formula  symmetry  system  functional  remark  calculated VBM–CBM gap [eV]
AlCuSSe  Pc, No. 7  P1 configuration, 50% heteroatomic pairs  HSE06 hybrid DFT  -  2.75
Zr3In2S6  C2/m  -0.75% biaxial strain in the (010) plane  r2SCAN meta-GGA  -  0.00
Sc4P2SbAsO16  Immm  +2.4% uniaxial strain along [010], other dimensions held  HSE06 hybrid DFT  -  2.78
In2SnN  P63/mmc  -  HSE06 hybrid DFT  -  0.00
CuGa2PSe2  I-4m2  on the lattice of CuGa2AsSe2  HSE12s  -  1.31
SnMg3Se2Te2  P4/mmm, No. 123  -  AM05  -  0.00
Cd10Au3AgMg2  Cm, No. 8  -  HSE06 hybrid DFT  -  0.00
PdCu2PtLa4  Pmm2, No. 25  -  HSE12s  -  0.00
Cu4CdCaO6  Pmm2, No. 25  -  DFT-LDA  -  0.00
PbIn3Ru2  Pmna, No. 53  -  rev-vdW-DF2  -  0.00
Zn3Hg2Be3S8  P3m1, No. 156  -  HSE06 hybrid DFT  -  2.16
Al2Ga3In2P7  R3m, No. 160  -  TM  -  1.16
NiMn6As2  P-62m, No. 189  -  LDA+SOC  doubtful  0.00
NiGd2PbO5  Immm, No. 71  -  BEEF-vdW  -  0.00
AlBN2  R3m, No. 160  -  HSE06@PBE  -  4.47
Sn3S4Te2  P-3m1, No. 164  in the unit cell of Ti3S4Te2  r2SCAN+rVV10  -  0.00